First-principles data

compound, symmetry, system, theory, remark, result
GeBi3SbTe7, P3m1, -, rVV10, -, formation energy from the elements -0.18 eV/atom
lead zirconate (PbZrO3), Amm2, +0.75% [010] uniaxial strain, PET-OMat-S (machine-learned potential), -, lowest q = 0 optical phonon frequency ν_opt (minus sign if imaginary) -67.51 1/cm
FeNi5, P-3m1, -, PET-OMat-S (machine-learned potential), -, G_VRH 88.71 GPa; VRH Young's modulus 228.1 GPa; elastic tensor component C11 317.7 GPa; elastic tensor component C12 125.3 GPa; elastic tensor component C13 88.41 GPa; elastic tensor component C33 355.1 GPa
magnesium metasilicate (MgSiO3), C2/m, -, GGA-PBEsol, -, hole eff. mass (directional harmonic avg.) 2.540 mₑ
KMnH3, Pm-3m, -, LDA, without LO-TO splitting, top zone-centre optical mode 1184 1/cm
NbSiAs, P4/nmm, -, GGA-PBE, without LO-TO splitting, top zone-centre optical mode 402 1/cm
Pb2ZrHfO6, Fm-3m, -, GW (G₀W₀@PBE), -, theoretical band gap E_g 2.50 eV
B3AlP3As, P3m1, -, PET-MAD-S 1.6 (machine-learned potential), -, G_VRH 93.47 GPa; VRH Young's modulus 222.1 GPa; elastic tensor component C11 243.4 GPa; elastic tensor component C12 45.86 GPa; elastic tensor component C13 41.26 GPa; elastic tensor component C33 334.5 GPa
WMo2N3, P-6m2, -, revTPSS, -, theoretical band gap E_g 0.00 eV
Cs2CdSnBr5Cl, Amm2, using the Cs2PbSnBr5Cl cell parameters, GGA-PBEsol, -, average nearest-neighbor distance 3.036 Å; mean distance d_avg of the 6 nearest atoms from the Cd site 2.832 Å
W2Mo2S3Se5, Pm, "(001)-plane biaxial strain: +2.4%, cell clamped out of plane", HSE06@PBE, -, theoretical band gap E_g 1.12 eV
rhombohedral aluminum carbide, R-3m, +2.4% [1-100] uniaxial strain, mBJ, -, theoretical minimum vertical band gap 2.585 eV
SbZn3, Pm-3m, using the TiZn3 cell parameters, WC, -, N(E) within ~0.2 eV of E_F 0.301 states/eV per atom
ordered Sn0.5Si0.5O2, Cmmm, "(010) biaxial strain, ε = +0.75%", MACE-MPA-0 (machine-learned potential), -, E(ε) − E(0) 2.412 meV per atom; mean in-plane stress σ_∥ (positive = tensile) 4.959 GPa
TaNb6N7, R-3, at 9 GPa, r²SCAN, -, V/N 10.5 Å³/atom
zinc blende silicon carbide, -, -, non-SCC DFTB (tight binding), -, energy per atom referenced to the P63mc structure -5.37 meV per atom